First-principles data

Within PBEsol+SOC, AgPtF₄ (space group C2/m) is found to have a density of states within about 0.2 eV of the Fermi energy of 0.806 states/eV per atom.